Task: estimate the PBEsol+DMFT result for C4 N6 Ni1 (space group P4_2/mnm, no. 136).
Answer: largest long-lived d-shell local moment in the paramagnetic state 1.777 Bohr magnetons and instantaneous d-shell moment (maximum over sites) 1.850 Bohr magnetons

Task: estimate the PET-OMat-S (machine-learned potential) result for Cd1 Pb2 Te3 (001) (space group Immm, no. 71) (thickness t = 13.2 Å).
Answer: surface energy 0.21 J m⁻²

Task: estimate the r2SCAN+rVV10 result for Ag1 Ga1 Sc1 (11-20) (space group P6_3/mmc, no. 194) (thickness t = 8.9 Å).
Answer: WF 4.25 eV

Task: estimate the MACE-MPA-0 (machine-learned potential) result for Ag2 Ba4 Pt1 (space group C2/m, no. 12).
Answer: frequency of the lowest Γ-point optical mode (negative values denote imaginary frequencies) 38.49 cm-1